Simulation summary

Ba4NTe2 (space group I4/mmm)
functional: r²SCAN+rVV10
reflectance (450 nm): 18 %
reflectance (550 nm): 15 %
reflectance (633 nm): 11 %
reflectance (650 nm): 10 %

Ag3Te2Se (space group Immm, no. 71)
functional: r2SCAN meta-GGA
absorption of a small sphere in water (400 to 700 nm): 44 μm²/μm³
absorption of a small sphere in water (700 to 1350 nm): 1.4 μm²/μm³